PBEsol ΔSCF on r²SCAN+rVV10 geometries run on clean (110) surface of tungsten, N atom (in C6H14N; bonded to 2 C, and to 2 W of the surface) of the adsorbed product of the step SiH3(NiPr2) → SiH3* + NiPr2*, adsorbate coverage of 0.88 per nm² (remark: its lab check passed, but had no case like this; the product may have lower forms) finished: N 1s core-level binding energy (CLBE, Fermi-level reference, aligned to one measured peak) = 398.54 eV